Formula; Space group; Case; Theory; Remark; Result
silicon; -; zinc–carbon complex (Zn_Si–C_i), overall spin moment 0 μB when the defect charge is 0, 1 μB when it is -1, metastable arrangement when it is 0; r2SCAN; the same atoms are lower as another defect; "mass-weighted displacement ΔQ between the charge states (0/-1) 0.76 amu^½ Å; largest displacement of an atom between the charge states (0/-1) 0.09 Å"
monoclinic hafnium dioxide; P21/c, no. 14; nitrogen–nitrogen complex (N_O–N_O), at O sites with 3 Hf neighbors (average 2.08 Å) and 3 Hf neighbors (average 2.08 Å), spin moment 2 μB in the +2 charge state and 1 μB in the +1 charge state; r2SCAN; the spin is unsure; "mass-weighted displacement ΔQ between the charge states (+2/+1) 2.57 amu^½ Å; largest displacement of an atom between the charge states (+2/+1) 0.13 Å"
rutile titania; P42/mnm, no. 136; technetium dopant on a titanium site (Tc_Ti), total magnetization (μB): 2 for q = -1, 3 for q = -2; HISS; depends on the cell's size; "mass-weighted displacement ΔQ between the charge states (-1/-2) 1.34 amu^½ Å; largest displacement of an atom between the charge states (-1/-2) 0.11 Å"
HfZrO4; Pc; Y on Zr's site next to a vacancy of O, on the O site with 1 Hf + 2 Zr neighbours at a mean 2.11 Å, net spin 0 μB at charge -1 and 1 μB at charge -2, in a metastable form at charge -1; DD-r2SCAN; "one charge is never the lowest (negative U); the pair isn't bound at some charges"; "mass-weighted displacement ΔQ between the charge states (-1/-2) 2.33 amu^½ Å; largest displacement of an atom between the charge states (-1/-2) 0.13 Å"